Relaxed structures from a DFT study of C on B's site next to interstitial H in BN (F-43m)

They can include metastable forms, forms that only their symmetry keeps from distorting, and reference structures, such as a clean host or a free molecule. Many lattices were held, and may come from another functional. Learned potentials proposed many of the starting structures, and made any amorphous part.

A supercell with the defect (107 B, 1 C, 1 H and 108 N atoms, charge -2), relaxed in r2SCAN:
217
Lattice="0 10.8294 0 -10.8294 0 0 0 0 10.8294" pbc="T T T"
B -9.031 1.798 0
B -1.818 1.78 0.005
B -0.004 3.607 0.001
B -5.408 5.421 0
B -1.803 5.425 0.003
B -7.217 7.224 0.001
B -3.583 7.252 0.009
B -9.035 9.022 0.004
B -5.389 9.037 0.004
B -0.032 10.803 0.011
B -3.167 10.387 0.217
C -2.068 9.29 0.539
N -9.94 0.893 0.912
N -6.313 0.898 0.894
N -2.652 0.88 0.947
N -8.125 2.705 0.901
N -4.508 2.703 0.894
N -0.901 2.706 0.908
N -9.924 4.509 0.903
N -6.315 4.515 0.9
N -2.706 4.514 0.905
N -8.119 6.314 0.903
N -4.502 6.331 0.911
N -0.901 6.318 0.908
N -9.929 8.12 0.908
N -6.316 8.121 0.907
N -8.124 9.926 0.905
N -4.489 9.872 0.947
N -2.73 8.098 1.091
N -0.878 9.951 1.094
B -7.211 1.798 1.791
B -3.605 1.779 1.781
B 0 1.811 1.815
B -9.023 3.608 1.801
B -5.408 3.601 1.791
B -1.806 3.607 1.804
B -7.218 5.413 1.801
B -3.605 5.414 1.808
B 0.001 5.417 1.799
B -9.027 7.219 1.799
B -5.42 7.22 1.814
B -7.217 9.026 1.803
B -9.023 10.825 1.808
B -5.388 10.825 1.781
B -1.771 0.053 1.923
B -1.79 7.196 1.857
B -10.805 9.01 1.858
B -3.662 8.991 1.922
N -8.122 0.904 2.704
N -4.51 0.9 2.707
N -9.922 2.711 2.709
N -6.317 2.707 2.7
N -2.707 2.707 2.708
N -8.121 4.511 2.704
N -4.514 4.512 2.704
N -0.9 4.511 2.71
N -9.923 6.313 2.711
N -6.321 6.313 2.709
N -2.705 6.298 2.737
N -8.121 8.119 2.709
N -9.907 9.925 2.738
N -6.317 9.927 2.708
N -0.882 0.937 2.774
N -4.547 8.101 2.774
N -0.888 8.107 2.751
N -2.715 9.935 2.792
B -10.815 0.007 3.639
B -7.219 0.001 3.603
B -3.617 0.008 3.639
B -9.022 1.806 3.607
B -5.415 1.806 3.599
B -1.804 1.826 3.633
B -7.219 3.609 3.602
B -3.611 3.609 3.603
B 0.001 3.612 3.61
B -9.023 5.413 3.607
B -5.416 5.412 3.607
B -1.805 5.405 3.62
B -10.821 7.212 3.628
B -7.222 7.219 3.609
B -3.617 7.206 3.638
B -9.015 9.024 3.62
B -5.436 9.024 3.633
B -1.804 9.024 3.649
N -9.918 0.908 4.521
N -6.325 0.909 4.504
N -2.713 0.919 4.528
N -8.124 2.71 4.507
N -4.519 2.715 4.504
N -0.901 2.721 4.52
N -9.924 4.51 4.51
N -6.321 4.514 4.507
N -2.709 4.511 4.511
N -8.12 6.314 4.51
N -4.518 6.308 4.52
N -0.898 6.307 4.521
N -9.917 8.117 4.521
N -6.331 8.121 4.52
N -2.71 8.113 4.531
N -8.121 9.928 4.511
N -4.529 9.933 4.527
N -0.894 9.929 4.531
B -9.024 0.002 5.417
B -5.431 0.01 5.414
B -1.808 0.007 5.425
B -7.226 1.81 5.41
B -3.619 1.821 5.415
B -0.001 1.808 5.419
B -9.026 3.61 5.413
B -5.419 3.616 5.41
B -1.808 3.617 5.413
B -10.827 5.409 5.417
B -7.22 5.416 5.413
B -3.612 5.414 5.417
B -9.018 7.217 5.417
B -5.418 7.221 5.419
B -1.803 7.214 5.425
B -10.824 9.022 5.425
B -7.227 9.028 5.412
B -3.617 9.028 5.425
N -8.134 0.908 6.31
N -4.533 0.923 6.299
N -0.902 0.913 6.31
N -9.929 2.709 6.316
N -6.33 2.719 6.305
N -2.714 2.736 6.299
N -8.124 4.513 6.312
N -4.518 4.524 6.309
N -0.902 4.504 6.31
N -9.918 6.308 6.309
N -6.319 6.319 6.316
N -2.709 6.31 6.313
N -8.114 8.121 6.31
N -4.523 8.121 6.31
N -0.896 8.115 6.311
N -9.92 9.928 6.313
N -6.346 9.933 6.299
N -2.715 9.934 6.308
B -7.234 0.012 7.215
B -3.633 0.023 7.202
B -9.033 1.805 7.22
B -5.431 1.821 7.214
B -1.824 1.83 7.199
B -7.225 3.615 7.216
B -3.622 3.625 7.215
B -0.003 3.606 7.222
B -9.023 5.413 7.218
B -5.415 5.423 7.22
B -1.801 5.405 7.213
B -10.82 7.21 7.212
B -7.216 7.223 7.222
B -3.603 7.229 7.221
B -9.015 9.02 7.213
B -5.44 9.043 7.199
B -1.807 9.026 7.221
B -0.01 10.822 7.222
N -2.722 0.97 8.045
N -4.58 9.941 8.045
N -9.935 0.9 8.124
N -6.357 0.92 8.091
N -8.135 2.713 8.116
N -4.53 2.747 8.091
N -0.907 2.71 8.122
N -9.925 4.505 8.117
N -6.324 4.525 8.116
N -2.71 4.517 8.124
N -8.116 6.314 8.117
N -4.51 6.324 8.124
N -0.897 6.28 8.082
N -9.89 8.116 8.083
N -6.321 8.126 8.121
N -2.705 8.123 8.096
N -8.127 9.929 8.124
N -0.904 9.924 8.097
B -1.881 0.018 8.972
B -5.409 0.05 9.021
B -7.229 1.814 9.016
B -3.66 1.799 9.021
B -0.017 1.79 9.03
B -9.029 3.608 9.023
B -5.424 3.619 9.016
B -1.814 3.603 9.031
B -10.825 5.409 9.017
B -7.218 5.419 9.022
B -3.603 5.428 9.032
B -9.019 7.216 9.017
B -5.401 7.237 9.03
B -1.762 7.226 9.007
B -7.213 9.034 9.031
B -0.007 8.981 9.007
B -3.628 9.099 8.971
B -9.038 10.823 9.033
N -2.926 10.143 9.624
N -4.622 1.012 9.829
N -0.756 7.974 9.768
N -8.131 0.902 9.928
N -0.925 0.884 9.932
N -9.934 2.702 9.928
N -6.351 2.741 9.919
N -2.715 2.703 9.931
N -8.123 4.512 9.925
N -4.512 4.52 9.928
N -0.903 4.512 9.929
N -9.894 6.284 9.923
N -6.313 6.324 9.928
N -2.694 6.335 9.937
N -8.122 8.122 9.929
N -4.495 8.144 9.931
N -9.946 9.913 9.938
N -6.313 9.934 9.93
H -1.717 8.943 10.463
B -7.21 -0.001 10.827
B -5.405 1.795 10.773
B -7.224 3.614 10.818
B -3.609 3.601 10.827
B -9.018 5.408 10.821
B -0.002 7.221 10.779
